Simulation summary

| Crystal | Symmetry | Theory | Mean Bader basin volume (Ce) [Å³] | Mean Bader basin volume (Cu) [Å³] | Mean Bader basin volume (P) [Å³] | Mean Bader basin volume (H) [Å³] |
|---|---|---|---|---|---|---|
| CeCuPH | P-3m1, trigonal | r²SCAN | 19.4 | 13.4 | 22.2 | 5.9 |